Simulation summary

Within HSE03, MgSn2Zn4O7 (space group R3m) is found to have a theoretical E_g of 0.00 eV. Within DFT-r2SCAN, ordered CuS0.4Se0.2Te0.4 (space group R3m) is found to have a mean atomic volume of 20.6 Å3/atom. Within DSH, Y2SH4 (space group R-3m) is found to have a theoretical E_g (direct) of 2.568 eV. CsRb2At3 (space group P-3m1) (+1% biaxial strain in the (0001) plane, other dimensions held) was studied in HSE06+BSE, where its refractive index at 589 nm including excitonic effects equals 2.050. K2SnH6 (space group P-3m1) was studied in PET-OMat-S+D3(BJ) (machine-learned potential), where its heat of formation equals -0.07 eV per atom. Zr2RuAl3 (space group R-3m) was studied in DFT-HSE06 (remark: without LO-TO splitting), where its highest optical phonon frequency at Γ equals 459 1/cm. rock-salt BaO (space group Fm-3m) (+0.8% uniaxial strain along [001]) was studied in DFT-HSE06, where its calculated density equals 5.997 g/cm3, its mean nearest-neighbour distance equals 2.760 Å, its min. O–1NN distance equals 2.760 Å, its first-shell O bond distance (max.) equals 2.788 Å and its average transverse strain equals -0.222 %. Measurements on unstrained BaO (Fm-3m) find a density of 5.992 g/cm³. Within DFT (LDA), SrAgPdSi2 (space group I-4m2) is found to have a mean atomic volume of 18.3 Å3/atom.